Calculations on InGaAsBi in Cm, monoclinic with MACE-MPA-0 (machine-learned potential) yield a formation enthalpy of -0.09 eV per atom. With DFT-PBEsol, we obtain for ordered PbSe₀.₂Te₀.₈ in I4/mmm, tetragonal a formation enthalpy of -0.39 eV per atom.